Simulation summary

FeCo2Ni in R3m was studied in DFT-HSE06, where its magnetic moment equals 1.88 μ_B/atom.